DFT results

- Mo2GaC MAX phase (P63/mmc): r²SCAN atomic volume 13.2 Å³/atom
- K4H4TeS3 (No. 1): r²SCAN formation energy -0.70 eV atom⁻¹